Simulation summary

compound  symmetry  theory  remark  energy of mixing from Sn5Si3 and Pb5Si3 in the Amm2 structure [meV/atom]
ordered Sn1.5Si1.5Pb  #38  HSE06  doubtful: the cell and its end members may not have kept one structure  16.95